Computed values

Be incorporated on the Mo sublattice in MoSi$_2$ (I4/mmm) was studied in r2SCAN meta-GGA, where its net Bader charge of beryllium equals 1.47 e, its atomic magnetic moment of beryllium equals 0 μB, its V$_{rel}$ equals -1.0 Å3, its nearest Be–Si separation equals 2.58 Å and its nearest Be–Mo separation equals 3.12 Å.